[PBEsol] Cs3MnH5 (#140), Rb_Cs center (8-fold site), 1 in 12: total magnetization of the cell = 20 Bohr magnetons, max. atomic spin moment m_s = 3.461 Bohr magnetons